Computed values

With DD-r2SCAN, we obtain for the oxygen-gallium pair (O_{As}–Ga_{As}) in ZB gallium monoarsenide (most stable geometry for each charge state) a lowest eigenvalue of the elastic dipole tensor in charge state 0 (positive for lattice expansion) of -11.3 eV, a median of the three elastic dipole tensor eigenvalues for the defect with charge 0 (positive when the crystal tends to expand) of -7.8 eV and an elastic dipole tensor, max. principal value (q = 0, > 0 for expansion) of 5.5 eV.